* chlorinated monoclinic HfO2(-111) slab with a terminal Cl density of 2.3 nm⁻² and a bridging Cl density of 6.9 nm⁻², aniline adsorbed, 1.31 nm² surface unit cell: transition-state theory on optB88-vdW//r2SCAN+rVV10 (remark: not checked against measurements; includes the strain of a crowded layer) activation energy for molecular desorption from the Arrhenius equation at 250 °C 0.64 eV, log10 of the rate coefficient for molecular desorption in s⁻¹ at 150 °C 9.5, log10 of the rate coefficient for molecular desorption in s⁻¹ at 250 °C 11.0, log10 of the rate coefficient for molecular desorption in s⁻¹ at 350 °C 11.9, log10 of the rate coefficient for molecular desorption in s⁻¹ at 450 °C 12.6
* TiN(111), with a full layer of O in the places of the next N, and H on one O in three, reaction O-H* + Ru(EtCp)2 → O-Ru(EtCp)* + EtCpH (Ru(EtCp)2 = bis(ethylcyclopentadienyl)ruthenium) at a full inhibitor layer of 3-hexyne (bound by hexyne + H* → C6H11*; 3.1 per nm²), 1.62 nm² cell: r2SCAN+rVV10 (remark: not checked against measurements; from a constrained structure, not a true saddle) transition-state energy relative to the separated reactants 4.56 eV, activation barrier relative to the adsorbed state 5.20 eV, inhibitor-induced shift in transition-state energy (inhibited minus uninhibited surface, each at its best site) 3.63 eV